compound  symmetry  case  method  remark  result
L12 CuPt3  #221  -  DFT-r2SCAN  -  field gradient Vzz (Pt) -3.53 ×10²¹ V/m²; field gradient's asymmetry (Pt) 0.00
AlGaSrTe4  #125  -  HSE06 with spin–orbit coupling  -  undoped carriers of each sign (600 K) 6.6e+13 per cm³
Sn5Au  #65  -  DFT-r2SCAN  -  field gradient Vzz (Au) 4.67 ×10²¹ V/m²; field gradient's asymmetry (Au) 0.23; quadrupole coupling size (Au) 61.8 MHz; highest NQR line (Au) 31.2 MHz
Pt6RhRu  #12  -  DFT-r2SCAN  -  Curie Weiss temperature 137 K
TlGdPo2  #166  -  r2SCAN with spin–orbit coupling  -  magnetic anisotropy constant 0.18 MJ/m³; magnetic anisotropy energy 0.17 meV per magnetic atom
film of Au(001) on LaScO3(010)  -  -  r2SCAN+rVV10 with HSE06 band edges  -  electron barrier 3.72 eV
PdSrBa5  #71  -  DFT-r2SCAN  -  mean Bader basin volume (Ba) 54.4 Å³; mean Bader basin volume (Sr) 81.3 Å³; mean Bader basin volume (Pd) 46.7 Å³
Zn2Ir3Ba  #191  -  DFT-r2SCAN  -  quadrupole coupling size (Ir) 474 MHz; highest NQR line (Ir) 239 MHz
Ir2Sr3O9  #167  Mössbauer hyperfine parameters of 193Ir  DFT-r2SCAN  -  quadrupole splitting (Ir) 0.13 mm/s; field gradient Vzz (Ir) 0.83 ×10²¹ V/m²; field gradient's asymmetry (Ir) 0.00
TlNa5F8  #82  -  DFT-r2SCAN  -  rms displacement along one axis at 298 K (Na) 0.136 Å; rms displacement along one axis at 298 K (Tl) 0.090 Å; rms displacement along one axis at 298 K (F) 0.118 Å
Pt6AuZn5  Immm  -  DFT-r2SCAN  -  field gradient Vzz (Au) -8.05 ×10²¹ V/m²; field gradient's asymmetry (Au) 0.12; quadrupole coupling size (Au) 107 MHz; highest NQR line (Au) 53.4 MHz
IrH2Cl6  C2/c  -  r2SCAN+rVV10  -  sizes of spin moments (with spin-orbit coupling, Ir) 0.27 μB
MnGa2S4  I-4  -  r2SCAN with spin–orbit coupling  -  magnetic anisotropy constant 0.0051 MJ/m³; magnetic anisotropy energy 0.0049 meV per magnetic atom
Pt6PdLa2B  #166  -  DFT-r2SCAN  -  field gradient Vzz (Pt) -27.7 ×10²¹ V/m²; field gradient's asymmetry (Pt) 0.44; field gradient Vzz (B) -0.14 ×10²¹ V/m²
TiCuAgTe3  #12  -  r2SCAN with spin–orbit coupling  The undoped crystal's own electrons and holes change the coefficient by 10 μV/K or more up to 10¹⁹ per cm³ at 300 K, up to 10²⁰ at 600 K and up to 10²⁰ at 900 K, and the second set's often at heavier doping and lower temperature too. Those values hang on the gap, and on giving electrons and holes the same relaxation time. r2SCAN usually makes a gap too narrow. HSE06 gives these bands a gap of 0.46 eV  undoped Seebeck coefficient (best conducting, 300 K) 17 μV/K; undoped Seebeck coefficient (best conducting, 600 K) 2 μV/K
amorphous Si2N2O  -  Pd on Si's site  DFT-HSE06  this method failed its lab check in oxides; a learned potential made the glass  standard deviation over sites of the transition level above valence band (0/-1) 0.44 eV